Calculated properties

cubic BAs (space group F-43m), Cu on the B site, net charge -2 e by r2SCAN → onsite force constant Φii of the copper atom along any direction 14.5 eV/Å²
4H-SiC (space group P63mc), Cu at an interstitial site, 4H polytype, charge state +1 by PBEsol (remark: from a small supercell, whose images affect the defect strongly) → onsite force constant Φii of the copper atom along any direction 14.9 eV/Å²
GaP, Cu at an interstitial site, net charge +1 e by PBEsol → onsite force constant Φii of the copper atom along any direction 2.6 eV/Å²
InP, Cu on the In site, net charge -2 e by HSE06 → onsite force constant Φii of the copper atom along any direction 4.5 eV/Å²
alpha-Al2O3, Cu at an interstitial site, net charge +1 e by PBEsol (remark: rough, as an atom is too loosely held to be harmonic) → minimum principal value of the onsite force-constant tensor Φii of the copper atom 4.2 eV/Å², Cu self-force constant in the principal direction of intermediate stiffness 4.2 eV/Å², on-site IFC of Cu (stiffest axis) 17.8 eV/Å²
GaN, Cu at an interstitial site, net charge +1 e by PBEsol → minimum principal value of the onsite force-constant tensor Φii of the copper atom 6.6 eV/Å², Cu self-force constant in the principal direction of intermediate stiffness 11.3 eV/Å², on-site IFC of Cu (stiffest axis) 11.3 eV/Å²
C (space group Fd-3m), Cu at an interstitial site, net charge +1 e by r2SCAN (remark: rough, as a distortion around the defect is nearly unstable) → onsite force constant Φii of the copper atom along any direction 33.1 eV/Å²
zinc-blende Ge0.5Si0.5 (space group F-43m), Cu at an interstitial site, ordered model, q = +1 by r2SCAN (remark: rough, as an atom is too loosely held to be harmonic) → onsite force constant Φii of the copper atom along any direction 2.2 eV/Å²
zinc-blende AlP (space group F-43m), interstitial Cu, charge +1 by PBEsol → onsite force constant Φii of the copper atom along any direction 3.2 eV/Å²
Ge, Cu at an interstitial site, net charge +1 e by r2SCAN (remark: rough, as an atom is too loosely held to be harmonic) → minimum principal value of the onsite force-constant tensor Φii of the copper atom 0.6 eV/Å², Cu self-force constant in the principal direction of intermediate stiffness 6.4 eV/Å², on-site IFC of Cu (stiffest axis) 6.4 eV/Å²